Q: What does r²SCAN+U+rVV10 give for Tl3Co2Br8 (P-1)?
A: The N_6s(EF) of Tl in states/(eV·Tl atom) is 0.37, the N_6p(EF) of Tl in states/(eV·Tl atom) is 0.025, the N_3d(EF) of Co in states/(eV·Co atom) is 0.19 and the N_4p(EF) of Br in states/(eV·Br atom) is 0.43.

Task: estimate the DFT-r2SCAN result for Pd4Ag3Sn (I4/mmm).
Answer: imaginary part of the dielectric constant due to interband transitions at 3 eV 8.8 and imaginary part of the dielectric constant due to interband transitions at 5 eV 4.7

Task: estimate the DFT-r2SCAN result for Au2PdSn (P4/mmm).
Answer: ħω_p (intraband, unscreened) 6.66 eV, −ε′/ε″ (633 nm) 0.41, solar-weighted absorptance of an optically thick sample 35 %, visible transmittance T_vis at a film thickness of 10 nm 36 %, spectral extent of optical hyperbolicity 0.00 eV and mean imaginary dielectric constant ε₂ due to interband transitions at wavelengths of 800 to 2500 nm 26

Q: What does DFT-r2SCAN give for Ca3Al4Si2 (P-62m)?
A: The ħω_p is 3.90 eV, the rms band velocity at the Fermi level is 5.69 ×10⁵ m/s, the resistivity–mean free path product (ρλ) is 20.1 ×10⁻¹⁶ Ω m², the minimum plasma energy ħω_p is 3.46 eV, the Drude plasma energy (maximum over directions) is 4.65 eV and the electrical resistivity times electron mean free path (ρ·λ) for transport along the best axis is 14.8 ×10⁻¹⁶ Ω m².

Task: estimate the r²SCAN shifted to the HSE06 gap result for Ca5Si2N6 (C2/m).
Answer: direct absorption edge (α = 1 μm⁻¹) 3.76 eV, theoretical blueshift of the absorption onset from the bandgap 0.04 eV, direct absorption edge (α = 10 μm⁻¹) 4.54 eV, direct contribution to the absorption coefficient at 589 nm 0.00 per μm and ideal solar cell efficiency for a 0.5 μm thick absorber with direct absorption only 0.4 %

Task: estimate the DFT-HSE06 result for Ho2NiB4O10 (P2_1/c) (remark: 4f levels left out).
Answer: theoretical band-gap energy 5.26 eV

Task: estimate the DFT-r2SCAN result for YPt5Ge (P4/mmm).
Answer: mean Bader atomic volume of yttrium 12.1 Å³, mean Bader atomic volume of platinum 19.1 Å³ and mean Bader atomic volume of germanium 11.1 Å³

Q: What does r²SCAN+rVV10 give for K4Y3UTe8 (R-3m)?
A: The net spin moment is 0.19 μB/atom.